First-principles data

We ran ωB97X-D3(BJ) on the homogeneous gas reaction in which TaBr5 and Al(CH3)3 swap ligands to yield Ta(CH3)Br4 and Al(CH3)2Br and found that its Ta-Br distance (reacting bond in the first reactant) is 2.46 Å, its Ta-Br Mayer bond order (reacting bond in the first reactant) is 1.15, its Hirshfeld charge on the Ta in the first reactant is 0.48 e, its Al-C distance (reacting bond in the second reactant) is 1.96 Å, its Al-C Mayer bond order (reacting bond in the second reactant) is 1.05 and its Hirshfeld charge on the Al in the second reactant is 0.59 e.
When Al(NMe2)3 adsorbed on bare Ru(0001) (coverage 0.99 per nm², intact) is calculated with vdW-DF2 (remark: the same calculation in r2SCAN+rVV10 missed its lab check; counts from the monomer, though the vapour can be largely dimers), the adsorption energy (negative if bound) is -1.91 eV.
We ran scalar-relativistic r2SCAN on a single gas-phase pair of neutral Be and Ti atoms (putative electronic ground state) and found that its highest occupied orbital energy (0.7 Å apart) is -5.41 eV, its highest occupied orbital energy (0.8 Å apart) is -5.13 eV, its highest occupied orbital energy (0.9 Å apart) is -4.91 eV, its highest occupied orbital energy (1 Å apart) is -4.78 eV, its highest occupied orbital energy (1.1 Å apart) is -4.73 eV and its highest occupied orbital energy (1.2 Å apart) is -4.75 eV.
When a single gas-phase pair of neutral Ta and W atoms (lowest state found, head-on (180° c.m. scattering), c.m. energies) is calculated with scalar-relativistic PBE0 (remark: not checked against measurements; lacks spin-orbit coupling, which matters here), the distance of closest approach (at 1 eV) is 1.729 Å, the distance of closest approach (at 3 eV) is 1.674 Å, the distance of closest approach (at 10 eV) is 1.555 Å, the distance of closest approach (at 30 eV) is 1.396 Å and the distance of closest approach (at 100 eV) is 1.181 Å.
We ran DFT (r2SCAN) on the (110) antiphase boundary in GaAs (F-43m, #216) (laterally shifted from the ideal geometry, p = 2×10²⁰ cm⁻³) (remark: not checked against measurements) and found that its fault energy is 466 mJ/m².
We ran PBEsol (partly with r2SCAN force constants) + Boltzmann transport (3- and 4-phonon and isotope scattering) on AlN (RTA, 300 K) and found that its phonon mean free path (below which 10% of the heat is carried) is 42 nm, its phonon mean free path (below which 50% of the heat is carried) is 270 nm and its phonon mean free path (below which 90% of the heat is carried) is 3700 nm.
When the aqueous conversion of C3H6NO2S⁻ (singlet, protonated at thiol S) to C3H6NO2S⁻ (singlet, protonated at amine N) (ligand, in any protonation state: L-cysteinate) is calculated with LC-ωPBE-D3(BJ)/SMD//B3LYP-D4 with no outer waters (remark: not checked against measurements), the standard Gibbs energy change at 25 °C is 26.1 kJ/mol.
We ran r2SCAN+rVV10 on SiCl4 on fluorinated α-Al2O3(1-102) with a terminal F coverage of 8.2 nm⁻² and a bridging F coverage of 8.2 nm⁻² (not dissociated, surface concentration 0.82E14 cm-2) (remark: the surface is metastable, as it has a lower form; at best metastable, as a reacted form is lower in r2SCAN+rVV10) and found that its deformation energy of the surface is 0.34 eV, its deformation energy of the adsorbate is 0.27 eV, its interaction energy of the deformed adsorbate and surface is -1.94 eV, its nonlocal dispersion term of the adsorption energy is -0.44 eV, its zero-point energy change on adsorption is 0.03 eV and its highest harmonic wavenumber of the adsorbate is 675 cm-1.
We ran hybrid DFT (HSE06) on Sc on Sn's site in rutile SnO2 (P42/mnm) (charge -1) and found that its on-site force constant of Sc (softest direction) is 12.4 eV/Å², its on-site force constant of Sc (intermediate direction) is 15.8 eV/Å² and its on-site force constant of Sc (stiffest direction) is 20.9 eV/Å².
We ran transition-state theory on ωB97M(2)//PBE0-D3(BJ) with Lindemann falloff on the gas-phase reaction Rh(EtCp)(cod) → Rh(CH3)(cod) + cyclo[C(CH2)CHCHCHCH] (cod: 1,5-cyclooctadiene) (remark: the same calculation in ωB97M-V missed its lab check on main-group rates; the saddle lies below the separated products; a bond opens before this saddle, over an unknown barrier) and found that its log10 of an upper bound on the rate constant in s⁻¹ (300 °C, in 100 Pa of N2) is -13.0.
When hcp Cd (P63/mmc, #194) (crystal structure from r2SCAN) is calculated with DFT (PBEsol), the ballistic conductance per area (across the (0001) plane) is 0.597 ×10¹⁵ S/m², the ballistic conductance per area (across the (10-10) plane) is 0.589 ×10¹⁵ S/m², the ballistic conductance per area (across the (11-20) plane) is 0.633 ×10¹⁵ S/m² and the ballistic conductance per area (across the (10-11) plane) is 0.619 ×10¹⁵ S/m².
We ran HSE06 ΔSCF on r2SCAN+rVV10 geometries on a Si atom (in Cl2Si; bonded to 2 Cl, and to N and Si of the surface) of reacted SiCl2 (turned into Cl2H2NSi (with NH2 from the slab, on Si)) on NH2/NH-terminated β-Si3N4(0001) with 6.0 NH2 nm⁻² and 6.0 NH nm⁻² (coverage = 0.67/nm2) (remark: not checked against measurements; other products may be lower) and found that its core-level Si 2p3/2 binding-energy shift (relative to Si bonded to 2 Cl in gaseous SiCl2) is -3.49 eV.